Calculated properties

1. O2 adsorbed on Ru(10-15) with a precoverage of 5.9 C2H5 nm⁻², 1.35 nm² of surface per periodic cell: rev-vdW-DF2 (remark: it may split as it lands; the layer has a lower arrangement that the search missed; the search may have missed a lower arrangement of the layer) minimum adsorbate–surface O–Ru distance 2.02 Å, intramolecular O–O bond length of the adsorbed species 1.48 Å